First-principles data

orthorhombic ordered Ta$_{0.5}$Nb$_{0.5}$C (space group Imma) / DFT-PBE / formation energy -0.6 eV/atom
Pb2GeSiO8 (space group Pmmm) / revPBE (remark: doubtful: it includes the strain energy of another functional's geometry) / formation energy -1.1 eV/atom
BaNbMnAs2 (space group I-4m2) / SevenNet-0 (machine-learned potential) / formation energy -0.6 eV/atom
tetragonal FeO$_{12}$Pb$_{4}$RuTa$_{2}$ (space group I4/mmm) / DFT-PBEsol / formation energy -1.8 eV/atom
triclinic ordered NbAs$_{0.75}$P$_{0.25}$ (space group P1), ordered P1 structure with 50% unlike-atom pairs / r²SCAN+D3(BJ)-ATM (remark: doubtful: it includes the strain energy of another functional's geometry) / formation energy -0.9 eV/atom
trigonal ordered In$_{0.5}$Al$_{0.5}$N (space group P3m1) / MACE-MPA-0 (machine-learned potential) / formation energy -0.6 eV/atom
Hf3TiSi4 (space group Cmmm) / AM05 / formation energy -0.6 eV/atom
trigonal BeCd$_{4}$Se$_{2}$Te$_{4}$Zn (space group P3m1) / DFT-PBE (remark: doubtful: it includes the strain energy of another functional's geometry) / formation energy -0.3 eV/atom
In2GaSb3 (space group P3m1) / PET-OMAD-S (machine-learned potential) / formation energy -0.1 eV/atom
tetragonal Co$_{3}$Fe$_{4}$Pt (space group P4/mmm) / r²SCAN+rVV10 (remark: doubtful: it includes the strain energy of another functional's geometry) / formation energy -0.2 eV/atom
rock-salt AlAs (space group Fm-3m) / LDA+SOC (remark: doubtful: it includes the strain energy of another functional's geometry) / formation energy -0.3 eV/atom; vs measured: AlAs (F-43m): formation enthalpy -27 kcal/mol
trigonal Sb$_{2}$SiZn (space group P3m1) / DFT (LDA) (remark: doubtful: it includes the strain energy of another functional's geometry) / formation energy 0.2 eV/atom
hexagonal AsClTa (space group P$\bar{6}$m2) / DFT-r2SCAN (remark: doubtful: it includes the strain energy of another functional's geometry) / formation energy -0.5 eV/atom
monoclinic F$_{12}$Fe$_{3}$K$_{2}$Sn (space group C2/m) / PBE+U / formation energy -2.8 eV/atom
CsKO (space group F-43m) / DFT-r2SCAN (remark: doubtful: it includes the strain energy of another functional's geometry) / formation energy -1.0 eV/atom
trigonal Cd$_{6}$SSe$_{3}$Te$_{2}$ (space group P3m1) / DFT-r2SCAN / formation energy -0.7 eV/atom